Computed values

r2SCAN+rVV10 predicts that a single Cu adatom on Si(100)-(2×1), with one H on each dimer atom has a distance to the nearest H atom (at the easiest hop's saddle) of 1.83 Å, a height above the clean surface's outermost atom (at the easiest hop's saddle) of -0.63 Å, a Bader charge (at the easiest hop's saddle) of 0.01 e and a magnitude of its Hirshfeld spin moment (at the easiest hop's saddle) of 0.44 μB. r2SCAN+rVV10 gives a single Mn adatom on Ru(0001), with a full layer of H in fcc hollows a distance to the nearest H atom (at the easiest hop's saddle) of 1.86 Å, a height above the clean surface's outermost atom (at the easiest hop's saddle) of 1.08 Å, a Bader charge (at the easiest hop's saddle) of 0.81 e and a magnitude of its Hirshfeld spin moment (at the easiest hop's saddle) of 4.56 μB.